Computed values

Nb4RbO10 (space group P-1) by r²SCAN (remark: the magnetic order is undecided) -> magnetic moment per atom 0.06 Bohr magnetons per atom
Mg3Ag2Te4 (space group P-43m) by G0W0 with spin-orbit coupling -> calculated bandgap 1.92 eV
NaDyCu6O8 (space group Pm-3) by PBEsol+U, on the structure from r²SCAN+U -> clamped-ion dielectric permittivity ε(∞) 10.02
PdY2BaO5 (space group P4/mbm) by r²SCAN+rVV10 -> bulk modulus 151 GPa
GaVTiC (space group P6_3mc), neutral vacant C site by r²SCAN -> vacancy-induced Δμ_tot 3.09 Bohr magnetons
Cd3Te2Se (space group Cc), Cu interstitial defect by r²SCAN+rVV10 (remark: sensitive to the k-mesh, may include the filling of a band) -> binding energy for single-Cu insertion -1.90 eV
Al2BaAs2 (space group P2_1/c) by r²SCAN -> magnetic moment per atom 0.00 Bohr magnetons per atom
GaPd3Sc2 (space group P-3m1) by r²SCAN -> calculated bandgap 0.00 eV
VAl23Te13S23(010) surface (space group P1) by r²SCAN (remark: perhaps lowered by a distortion) -> surface energy γ 0.54 J/m2
IrAl3Te6(11-21) surface (space group P-31c) by r²SCAN+rVV10 -> surface energy γ 0.42 J/m2
W4ThBaSi4C2 (space group P4/mmm) by GGA-PBEsol -> volume 16.4 Å^3/atom
Mo3VSn3SbO16 (space group Cmm2) by r²SCAN (remark: with most of the surface rearranged) -> equilibrium crystal shape (ECS) elongation 1.01, Wulff shape flatness 1.16, surface area fraction of the dominant form on the equilibrium crystal shape 48 %, Wulff-shape surface energy Σγ_hkl A_hkl/ΣA_hkl 0.99 J/m2, formation energy of a 5 nm nanoparticle -1.867 eV per atom, sphericity Ψ of the equilibrium particle shape 0.93